Computed values

At the r2SCAN ΔSCF level, the amorphous oxide of In and Ga in the atomic ratio 1:1 (defect-free, quenched sample 6) (remark: such values missed their lab check; a learned potential made the glass) shows a change in the mean binding-energy difference O 1s less In 3d (relative to crystalline In2O3) of 0.09 eV and a change in the mean binding-energy difference O 1s less Ga 2p (relative to crystalline β-Ga2O3) of -0.22 eV.